ScPt2Si(010) surface in No. 63, 9.8 Å film by vdW-DF-cx => calculated band gap Eg 0.00 eV